DFT results

1. Pb4SSe3 (C2/m): PBEsol E_form -0.54 eV atom⁻¹
2. Ba4As2O (#107): evGW0@r²SCAN theoretical bandgap 1.40 eV